{"compound": "InAl₃Sr₄", "space_group": "Pm, No. 6", "method": "r2SCAN+D4", "heat of formation [eV atom⁻¹]": -0.26}
{"compound": "Magnéli phase Ti₈O₁₅", "experiment": "formation enthalpy -7105 kJ/mol (298 K)", "method": "LDA", "remark": "doubtful: it includes the strain energy of another functional's geometry", "heat of formation [eV atom⁻¹]": -3.48}
{"compound": "Cu₂Ba₂TeSe₂", "space_group": "P1̄, No. 2", "method": "B3PW91", "remark": "doubtful: a reported test of magnetic order or of stability may not show what is said of it", "computed band gap Eg [eV]": 1.67}
{"compound": "WSe₆ICl₆", "space_group": "P1̄, No. 2", "method": "r2SCAN+D3(BJ)", "a [angstrom]": 6.675, "cell length b [angstrom]": 7.412, "unit-cell edge length c [angstrom]": 8.000}